ε-dititanium nitride [P4$_2$/mnm, No. 136], -4.5% uniaxial strain along [001], other dimensions held by r2SCAN+D3(BJ) => density of states within about 0.2 eV of the Fermi level 0.425 states/eV per atom, energy relative to the unstrained cell 40.25 meV/atom, uniaxial stress, positive in tension -24.80 GPa
ordered ScBiTe$_{0.5}$Se$_{0.5}$ [P4mm, No. 99], -1% biaxial strain in the (100) plane by r²SCAN => density of states within about 0.2 eV of the Fermi level 0.140 states/eV per atom, energy relative to the unstrained cell 1.530 meV/atom, mean in-plane stress, positive in tension -0.923 GPa
Si$_2$C$_3$ [Imma, No. 74], +1.6% biaxial strain in the (010) plane by rVV10 (remark: doubtful: the k-mesh, or the interpolation on it, may be too coarse) => density of states within about 0.2 eV of the Fermi level 0.234 states/eV per atom
palladium diselenide (PdSe$_2$) [P6$_3$/mmc, No. 194] by LDA (VWN) => density of states within about 0.2 eV of the Fermi level 0.544 states/eV per atom
rutile VO2 [P42/mnm], +4.5% shear strain between [001] and [100] by r²SCAN => density of states within about 0.2 eV of the Fermi level 0.459 states/eV per atom, spin polarisation near the Fermi level 100 %, largest spin moment on one atom 0.952 μB, energy relative to the unstrained cell 8.063 meV/atom, shear stress 5.805 GPa
Nb$_5$Ag$_3$ [Cmm2, No. 35], on the lattice of W5Ag3 by MS0 => density of states within about 0.2 eV of the Fermi level 0.735 states/eV per atom
Nb$_2$PtCo$_3$ [R$\bar{3}$m, No. 166], +2% uniaxial strain along [1-100] by r²SCAN => density of states within about 0.2 eV of the Fermi level 1.420 states/eV per atom, energy relative to the unstrained cell 5.119 meV/atom, uniaxial stress, positive in tension 6.046 GPa
Y$_3$ZrRh$_4$ [P4/mmm, No. 123] by r²SCAN (remark: doubtful: the k-mesh, or the interpolation on it, may be too coarse) => density of states within about 0.2 eV of the Fermi level 0.471 states/eV per atom
BaPdP [P6$_3$/mmc, No. 194] by HSE => density of states within about 0.2 eV of the Fermi level 0.330 states/eV per atom
Sn$_3$ZnS$_4$ [Pm$\bar{3}$m, No. 221] by r²SCAN => density of states within about 0.2 eV of the Fermi level 0.182 states/eV per atom
TiV$_4$Nb [F$\bar{4}$3m, No. 216] by HSEsol => density of states within about 0.2 eV of the Fermi level 1.501 states/eV per atom
TaPtSe$_4$ [P2/m, No. 10], at 0.5 GPa by DFT-LDA => density of states within about 0.2 eV of the Fermi level 0.519 states/eV per atom
HfVS$_3$Se [Pm, No. 6] by rVV10 => density of states within about 0.2 eV of the Fermi level 0.458 states/eV per atom, spin polarisation near the Fermi level 85.18 %, shear modulus (Hill average) 24.32 GPa, Young's modulus (Hill average) 60.43 GPa, largest spin moment on one atom 1.098 μB, Poisson's ratio (Hill average) 0.242
Hf$_2$Nb$_2$WC$_5$ [R3m, No. 160] by GGA-PBEsol => density of states within about 0.2 eV of the Fermi level 0.266 states/eV per atom
MgScAl$_6$ [P4/mmm, No. 123], +1% biaxial strain in the (001) plane by MS-B86bl => density of states within about 0.2 eV of the Fermi level 0.423 states/eV per atom, mean in-plane stress, positive in tension 1.631 GPa
NiPtCuAl3 [Pmm2] by optB88-vdW => density of states within about 0.2 eV of the Fermi level 0.437 states/eV per atom
anti-CdI2-type CTa$_2$ by GGA-PBEsol => density of states within about 0.2 eV of the Fermi level 0.237 states/eV per atom, mean Fermi velocity 4.443 10⁵ m/s
Mo2ReS4Se2 [P3m1] by v2-sregTM => density of states within about 0.2 eV of the Fermi level 0.302 states/eV per atom
Au2CuSn4 [C2/m], +4.5% biaxial strain in the (010) plane, other dimensions held by GGA-PBEsol => density of states within about 0.2 eV of the Fermi level 0.394 states/eV per atom, mean in-plane stress, positive in tension 5.680 GPa
CdI2-type titanium(IV) telluride, +1% uniaxial strain along [11-20] by r2SCAN+D3(BJ) => density of states within about 0.2 eV of the Fermi level 0.421 states/eV per atom, mean Fermi velocity 3.978 10⁵ m/s, energy relative to the unstrained cell 0.552 meV/atom, uniaxial stress, positive in tension 0.692 GPa
RhAl2 [I4/mmm] by r²SCAN => density of states within about 0.2 eV of the Fermi level 0.273 states/eV per atom, mean Fermi velocity 6.307 10⁵ m/s
Sc$_2$Ag$_2$Cu$_2$MgIn [P$\bar{4}$m2, No. 115] by GGA-PBEsol => density of states within about 0.2 eV of the Fermi level 0.549 states/eV per atom, shear modulus (Hill average) 36.89 GPa, Young's modulus (Hill average) 97.97 GPa, elastic constant C11 159.9 GPa, elastic constant C12 42.12 GPa, elastic constant C13 83.45 GPa
ordered Sn$_{0.5}$Ge$_{1.5}$Pb$_3$ [R3m, No. 160] by rSCAN => density of states within about 0.2 eV of the Fermi level 0.212 states/eV per atom
OsRuRh$_8$ [P2/m, No. 10], -3% biaxial strain in the (100) plane, other dimensions held by DFT-LDA (remark: doubtful: the average over energy may be far from the value at the Fermi level itself, and can even change the other way) => density of states within about 0.2 eV of the Fermi level 1.065 states/eV per atom